r2SCAN+rVV10 gives asymmetric-dimer Si0.5Ge0.5(100)-p(2×2) dosed from the pristine state to 4.9 adsorbed H per nm² (simulation cell with a 1.23 nm² cross-section parallel to the surface) (remark: one random arrangement of the alloy) an initial mean Bader charge of surface Si later bonded to 1 added H of 0.03 e, a mean QTAIM (Bader) atomic charge of surface Si in the modified surface, 1 added H attached of 0.86 e, an average length of intact back bonds to Ge and Si before modification, for surface Si that bonds to 1 added H of 2.380 Å and a bond distance averaged over the intact back bonds from surface Si carrying 1 added H to its Ge and Si neighbors, after modification of 2.397 Å.
r2SCAN+rVV10 predicts that initially bare Cu(100), after adsorbing 11.8 S per nm² (1.01 nm² cell) (remark: a rebuilt layer, which a real surface needn't reach) has an initial mean Bader charge of surface Cu later bonded to 1 added S of 0.02 e, a mean QTAIM (Bader) atomic charge of surface Cu in the modified surface, 1 added S attached of 0.12 e, a mean Cu–Cu back-bond length before modification, for back bonds that stay intact, surface Cu bonded to 1 of the added S of 2.515 Å and a mean bond distance from surface Cu carrying 1 added S to its back-bonded Cu neighbors, intact bonds, after modification of 2.522 Å.
r2SCAN+rVV10 predicts that initially bare InP(110), after adsorbing 8.2 O per nm² (1.47 nm² cell) (remark: a rebuilt layer, which a real surface needn't reach) has a mean net Bader charge before modification, lifted surface In atoms bonded to 1 added O atoms of 0.87 e and an average Bader atomic charge after the modification, for lifted surface In bonded to 1 of the added O of 0.84 e.
r2SCAN+rVV10 predicts that the α-cristobalite SiO2(101) surface, reconstructed and NH2-decorated, after 2.5 HCl/nm² have adsorbed (simulation cell with a 1.63 nm² cross-section parallel to the surface) (remark: the surface is metastable, as it has a lower form) has an initial mean Bader charge of surface Si later bonded to 1 added Cl of 3.33 e, a mean QTAIM (Bader) atomic charge of surface Si in the modified surface, 1 added Cl attached of 3.29 e, a pre-modification average Si–O back-bond distance (bonds that remain unbroken) at surface Si sites that bind 1 added Cl of 1.621 Å and a mean bond distance from surface Si carrying 1 added Cl to its back-bonded O neighbors, intact bonds, after modification of 1.607 Å.